{"compound": "rock-salt ZrN", "space_group": "Fm-3m", "method": "GGA-PBE", "remark": "without LO-TO splitting", "highest-frequency Γ mode without LO–TO splitting [1/cm]": 475}
{"compound": "Rb2PbCdF6", "space_group": "P4/mmm", "method": "GGA-PBEsol", "m_h* (harmonic average over directions) [m₀]": 0.425}
{"compound": "Ge1 Ni2 Zn1 Zr2", "space_group": "No. 38", "method": "GGA-PBE", "cell parameter a [Å]": 8.201, "unit cell dimension b [Å]": 5.129, "c-axis lattice parameter [Å]": 8.809, "ρ [g cm⁻³]": 7.849, "mean distance to the closest neighbouring atom [Å]": 2.608, "d_min(Zr–first shell) [Å]": 2.822}
{"compound": "2H-CuInO2", "space_group": "P63/mmc", "system": "at 8 GPa", "method": "GGA-PBE", "enthalpy relative to the P4mm phase [meV/atom]": -365.8}
{"compound": "SnZnO2", "space_group": "P3m1", "method": "GGA-PBE", "remark": "doubtful: the gap is so narrow that the bands may be crossed or inverted", "theoretical band gap [eV]": 0.05}
{"compound": "rock-salt ZnO", "space_group": "No. 225", "system": "biaxial ε_∥ = -1%, (111) plane", "method": "GW (G0W0 from LDA)", "theoretical direct band gap [eV]": 3.413, "measured": "unstrained ZnO (P63mc): band gap = 3.2 eV (bulk)"}
{"compound": "Ge2 Pb1 Si1", "space_group": "No. 115", "method": "GGA-PBEsol", "atomic volume [Å³ per atom]": 25.9}
{"compound": "Ge1 O8 Zr3", "space_group": "No. 115", "method": "GGA-PBEsol", "m_h* (harmonic average over directions) [m₀]": 1.358}